Calculated properties

According to vdW-DF3-opt2, the Va(Ti)⁰ defect in TiW₆ in R-3m (28-atom cell, Ti-rich growth conditions) (remark: doubtful: it includes the strain energy of another functional's geometry) has a defect formation energy of 4.45 eV.
According to r2SCAN, the (110) SrLaAgIn surface in F-43m (8.2-Å-thick slab) has a work function of 3.14 eV.